DFT results

crystal  case  theory  remark  log10 of the relative uptake rate on Cu(111) versus SiOCH at 150 °C  log10 of the relative uptake rate on Cu(111) versus SiOCH at 250 °C  log10 of the relative uptake rate on Cu(111) versus SiOCH at 350 °C
bare Cu(111) vs. methylated amorphous SiO2 standing in for SiOCH, σ(Si-CH3) = 2.8 nm⁻², σ(OH) = 1.4 nm⁻²  initial uptake of bis(cyclopentadienyl)ruthenium after the inhibitor aniline (100 Pa; a layer with a one-molecule gap in each cell wherever it stays), partial pressure of the precursor: 10 Pa  transition-state theory on r2SCAN+rVV10 (no better than guessing on published processes)  this method missed its lab check on sticking probabilities; first steps on ideal surfaces, not a film's selectivity; one patch of a glass that a learned potential made; the slab may have a lower form; this approach missed its lab check on selectivity; uptake on Cu(111) is rough; uptake on SiOCH is rough  -12.2  -10.6  11.1